DFT results

When tin at the [1-10] tilt Σ11 (113) symmetric coincidence-site-lattice grain boundary in FCC Rh (0.84 nm² per solute atom) is calculated with RPBE (remark: only its sign in r2SCAN was checked against measurements), the change in Griffith work of interfacial separation per solute atom (Rice-Wang, negative if embrittling), solute kept at the site where cleavage finds it is -1.20 eV.